Simulation summary

Co4FeIn5 (P4/mmm, no. 123) by SevenNet-l3i5 (machine-learned potential) => lowest zone-centre optic mode frequency (negative when imaginary) 48.70 cm^-1
ordered Sn0.1Ge0.9 (I-4m2, no. 119) by MACE-MPA-0 (machine-learned potential) => lowest zone-centre optic mode frequency (negative when imaginary) 51.60 cm^-1
Y3Pt2Au3 (P-62m) by SevenNet-0 (machine-learned potential) => lowest zone-centre optic mode frequency (negative when imaginary) 37.61 cm^-1
Al2B2Fe2Ni (Cmmm, no. 65) by SevenNet-l3i5 (machine-learned potential) => lowest zone-centre optic mode frequency (negative when imaginary) 104.8 cm^-1
C2H6O6 (P21/c), at 1.5 GPa by PET-MAD-S 1.6+D3(BJ) (machine-learned potential) => lowest zone-centre optic mode frequency (negative when imaginary) 71.49 cm^-1
In6SSe3Te2 (P3m1, no. 156) by SevenNet-0+D3(BJ) (machine-learned potential) => lowest zone-centre optic mode frequency (negative when imaginary) -31.18 cm^-1
AlCuRu2 (P4/mmm, no. 123) by GGA-PBEsol => lowest zone-centre optic mode frequency (negative when imaginary) 46.11 cm^-1
Ba2PdRuZn (Imm2, no. 44) by MACE-MPA-0 (machine-learned potential) => lowest zone-centre optic mode frequency (negative when imaginary) 49.23 cm^-1
Ga4PAsSb2 (Amm2) by SevenNet-0 (machine-learned potential) => lowest zone-centre optic mode frequency (negative when imaginary) 46.75 cm^-1
CdPd8 (I4/mmm, no. 139) by GFN1-xTB (tight binding) => lowest zone-centre optic mode frequency (negative when imaginary) 68.22 cm^-1
C3Ge5PbSi7 (R3m, no. 160) by PET-MAD-S 1.6 (machine-learned potential) => lowest zone-centre optic mode frequency (negative when imaginary) 33.16 cm^-1
AgCuYZn (F-43m, no. 216) by GGA-PBEsol => lowest zone-centre optic mode frequency (negative when imaginary) 84.04 cm^-1
ZrCu2Ga (P63/mmc) by PET-MAD-S 1.6 (machine-learned potential) => lowest zone-centre optic mode frequency (negative when imaginary) 108.9 cm^-1
AuPSr2 (R3m, no. 160) by PET-OMat-S (machine-learned potential) => lowest zone-centre optic mode frequency (negative when imaginary) 52.20 cm^-1
FeNi5 (Cmmm) by PET-OMat-S (machine-learned potential) => lowest zone-centre optic mode frequency (negative when imaginary) 183.0 cm^-1
Al5CdSr4 (Amm2, no. 38) by GGA-PBEsol => lowest zone-centre optic mode frequency (negative when imaginary) 51.70 cm^-1
ordered Sn0.125Si0.875 (I-42m, no. 121), cell parameters taken from GeSi7 by DFT-LDA => lowest zone-centre optic mode frequency (negative when imaginary) 95.92 cm^-1
ordered Ge0.75Si0.25 (P2_1/m, no. 11), +2% equibiaxial strain in (001), other strain components zero by DFT-LDA => lowest zone-centre optic mode frequency (negative when imaginary) 61.42 cm^-1
C9H5F3MoO3 (P1), at 4 GPa by rVV10 => lowest zone-centre optic mode frequency (negative when imaginary) 60.99 cm^-1
thallium(I) hexafluoroantimonate (TlSbF6) (R-3, no. 148) by GGA-PBEsol => lowest zone-centre optic mode frequency (negative when imaginary) 34.92 cm^-1
dicesium cerium hexachloride (Cs2CeCl6) (Fm-3m, no. 225) by PET-OMat-S+D3(BJ) (machine-learned potential) => lowest zone-centre optic mode frequency (negative when imaginary) 29.61 cm^-1
AuCaCuLa (F-43m, no. 216) by PET-OMAD-S (machine-learned potential) => lowest zone-centre optic mode frequency (negative when imaginary) 63.67 cm^-1
Al2F5OW (I4mm, no. 107) by PET-OMat-S (machine-learned potential) => lowest zone-centre optic mode frequency (negative when imaginary) -126.5 cm^-1
AlHf2N (R-3m, no. 166) by MACE-MPA-0 (machine-learned potential) => lowest zone-centre optic mode frequency (negative when imaginary) 93.81 cm^-1
yttrium heptatantalate (YTa7O19) (P-6c2, no. 188), +1% equibiaxial strain in (0001) by r2SCAN meta-GGA => lowest zone-centre optic mode frequency (negative when imaginary) 40.85 cm^-1, ε∞ (isotropic average) 5.068, n_avg (long-wavelength limit, mean over directions) 2.251, extraordinary minus ordinary refractive index 0.043
CdMg2Te4Zn (Pmm2, no. 25) by PET-OMat-S (machine-learned potential) => lowest zone-centre optic mode frequency (negative when imaginary) 35.12 cm^-1
rutile-type zirconium oxide by GGA-PBEsol => lowest zone-centre optic mode frequency (negative when imaginary) 114.6 cm^-1, ε∞ (isotropic average) 5.150, n_avg (long-wavelength limit, mean over directions) 2.269, extraordinary minus ordinary refractive index 0.140 [experimental value: ZrO2 (phase not stated): electronic permittivity 4.8 (refractive index squared), refractive index 2.2 (at 633 nm), size of the birefringence 0.07]
AlHf3Ru4 (R-3m, no. 166) by PET-OMat-S (machine-learned potential) => lowest zone-centre optic mode frequency (negative when imaginary) 103.9 cm^-1
GaIn4P6Sc (Pmm2, no. 25) by PET-OMAD-S (machine-learned potential) => lowest zone-centre optic mode frequency (negative when imaginary) 40.72 cm^-1
NbO9Sr4Ta (P3c1, no. 158) by PET-OMat-S (machine-learned potential) => lowest zone-centre optic mode frequency (negative when imaginary) 51.12 cm^-1
AlAs2In2Sb (P-3m1, no. 164) by PET-OMAD-S (machine-learned potential) => lowest zone-centre optic mode frequency (negative when imaginary) 61.67 cm^-1
CN3Ta2Zr2 (Imm2, no. 44) by SevenNet-l3i5 (machine-learned potential) => lowest zone-centre optic mode frequency (negative when imaginary) 89.20 cm^-1